Computed values

* monoclinic TlZnCl3 [C2/m]: PBEsol minimum optical phonon frequency ω_min at the Γ point (imaginary modes negative) 28.00 cm-1
* monoclinic SnI2 [C2/m]: HSE03 calculated E_gap 2.0 eV [experiment: band gap = 2.4 eV]
* LaN2 [I4/mmm], neutral La vacancy, 24-atom cell: LAK N(E) within ~0.4 eV of E_F 0.581 states/eV per atom
* monoclinic AgCuS6 [C2/m], 2D sheet, 1-layer-thick film: HISS work function Φ 5.7 eV
* Cs3AgF4 [Immm], (100) surface, 4.0 Å film: HISS (remark: doubtful: it includes the strain energy of another functional's geometry) specific surface energy 0.1 J m⁻²
* Zn8SSe7 [P1], Al substituting for Zn (site 3 of 6), 1 in 24: LDA calculated widest gap in the density of states around E_F 1.181 eV, calculated energy gap between occupied and unoccupied states 0.000 eV
* monoclinic Y2CrMoCSi2 [Cm]: PBEsol (remark: without LO-TO splitting) ω_max(Γ) 718 cm-1
* orthorhombic Ti5Ru6Al [Immm], neutral ruthenium-site vacancy (next to 1 Al and 7 Ti), 24-atom simulation cell: HISS (remark: doubtful: the average over energy may be far from the value at the Fermi level itself, and can even change the other way) N(E) within ~0.4 eV of E_F 0.352 states/eV per atom